Calculated properties

β-Ga2O3 (C2/m), substitutional Ca impurity at the Ga site, Ga site with O coordination number 6 and average bond distance 2.00 Å, supercell moment 1 μB for charge 0, 0 μB for charge -1 by HISS (remark: such values missed their lab check) -> vertical photoluminescence energy for electron capture at charge 0 2.49 eV, vertical optical transition energy for electron ionization at q = -1 5.33 eV
anatase TiO2 (I41/amd), substitutional Ni impurity at the Ti site, total spin moment of 1 μB in the -1 charge state and 2 μB in the -2 charge state by r2SCAN meta-GGA (remark: such energies were too low in their lab check) -> vertical photoluminescence energy for electron capture at charge -1 0.24 eV, vertical optical transition energy for electron ionization at q = -2 2.21 eV
hexagonal La2O3, substitutional Ge impurity at the La site, M_tot = 1 μ_B at q = 0, M_tot = 0 μ_B at q = -1, metastable state at q = 0 by HSE06 hybrid DFT (remark: one charge is never the lowest (negative U); such energies were too low in their lab check) -> vertical photoluminescence energy for electron capture at charge 0 1.52 eV, vertical optical transition energy for electron ionization at q = -1 4.10 eV
wurtzite GaN (P63mc), Fe–vacancy defect pair (Fe_Ga–V_Ga), total spin moment of 5 μB in the -1 charge state and 6 μB in the -2 charge state by DD-r2SCAN (remark: may be a broken-symmetry spin state; the spin is unsure; such values missed their lab check) -> vertical photoluminescence energy for electron capture at charge -1 1.11 eV, vertical optical transition energy for electron ionization at q = -2 2.10 eV, vertical PL energy, valence band hole captured by the defect at q = -2 1.59 eV, vertical photoionization energy for hole emission from charge state -1 2.58 eV